First-principles data

Q: What does r2SCAN give for the pure Ag (fcc) Σ9 (221)[1-10] symmetric tilt boundary (tension normal to the boundary at 0 K, lateral lattice fixed, 80-site bicrystal, minimum width 5.8 Å, boundary spacing 14 Å, 450 eV cutoff) (remark: not checked against measurements)?
A: The last normal stress before it first gives way is 7.5 GPa.